With r²SCAN, we obtain for tetragonal La5Sc4Si4 (space group I4/m) an unscreened plasma frequency of 0.97 eV, a root-mean-square Fermi velocity of 1.40 ×10⁵ m/s, a ρ·λ of 77.0 ×10⁻¹⁶ Ω m², a lowest plasma frequency ω_p of 0.85 eV, a maximum plasma frequency of 1.18 eV and a product of bulk resistivity and mean free path (ρ_0λ) along the optimal axis of 54.4 ×10⁻¹⁶ Ω m².